We ran PBE+D3(BJ) on WMo3S5Se3 (Pm) and found that its shortest bond length from Mo to its first coordination sphere is 2.396 angstrom and its maximum first-shell bond length around molybdenum is 2.531 angstrom. When MoNbAl<sub>4</sub> (P2) is calculated with DFT-PBE, the shortest bond length from Mo to its first coordination sphere is 2.634 angstrom and the maximum first-shell bond length around molybdenum is 3.122 angstrom. When MoWO6 (P4mm) (+2.4% biaxial strain in the (110) plane, other dimensions held) is calculated with DFT-PBEsol, the shortest bond length from Mo to its first coordination sphere is 1.712 angstrom. We ran DFT-PBE on WMo<sub>5</sub>N<sub>6</sub> (C2/m) and found that its shortest bond length from Mo to its first coordination sphere is 2.174 angstrom and its maximum first-shell bond length around molybdenum is 2.200 angstrom. We ran DFT-PBE on MoTaAs<sub>3</sub> (C2/m) and found that its shortest bond length from Mo to its first coordination sphere is 2.534 angstrom and its maximum first-shell bond length around molybdenum is 2.626 angstrom. When Nb2Mo2Se5Te3 (Pm) is calculated with PBE+D3(BJ), the shortest bond length from Mo to its first coordination sphere is 2.541 angstrom and the maximum first-shell bond length around molybdenum is 2.722 angstrom. We ran DFT-r2SCAN on W5Mo3 (P2) and found that its shortest bond length from Mo to its first coordination sphere is 2.739 angstrom and its maximum first-shell bond length around molybdenum is 2.745 angstrom.